According to rev-vdW-DF2//r²SCAN+rVV10, the reaction O-H* + Zr(NMe2)4 → O-Zr(NMe2)3* + HNMe2 (first ligand exchange) on α-cristobalite SiO2(101) with 4.9 single silanols per nm² (1.63 nm² cell) (remark: r2SCAN+rVV10 missed its lab check on barriers; no saddle was found; the barrier from the intact adsorbed state is unknown) has an overall energy barrier including desorption (largest rise from any state to a later one) of 0.82 eV.